Computed values

Compound, System, Method, Remark, Integrated spin density in charge state -1 [Bohr magnetons], "Maximum Hirshfeld spin moment on a single atom (C), charge state -1 [Bohr magnetons]"
Al on Si's site with added H near the interface of nitrided SiO2 on the polar faces of 4H-SiC, "0.5 Å into the 4H-SiC from interface 1, the Si face, (0001), of 4H-SiC against nitrided SiO2", HSE06 hybrid DFT, one site in one model, 1, 0.61